Q: What does r²SCAN give for monoclinic CaYb(CN<sub>2</sub>)Br<sub>2</sub> (space group Cm, monoclinic)?
A: The net moment is 0.00 μB per atom.